When Ag2W2O7 (P-1, no. 2) is calculated with DFT-r2SCAN, the crystallographic density Dx is 7.78 g/cm^3, the energy relative to competing phases is 17 meV per atom and the cohesive energy is 5.51 eV atom⁻¹. When PbICl (Pnma, no. 62) is calculated with DFT-r2SCAN, the high-frequency dielectric constant is 6.65. When NaAuF4 (I4_1/a, no. 88) is calculated with DFT-r2SCAN, the net magnetic moment μ is 0.00 μB/atom. When Li4PdHg2Cd (I4/mmm) is calculated with a learned potential, quasi-harmonic to first order, on a structure that the potential relaxed and DFT didn't, the thermodynamic Grüneisen parameter at 300 K computed with a machine-learned interatomic potential is 2.23, the MLIP-predicted isochoric thermal pressure coefficient at 300 K is 5.17 MPa/K, the a-axis CTE at 300 K (MLIP) is 47.6 ppm/K, the linear thermal expansion coefficient along the b axis at 300 K from a machine-learned potential is 47.6 ppm/K and the coefficient of linear thermal expansion parallel to c at 300 K (machine learning force field) is 20.7 ppm/K.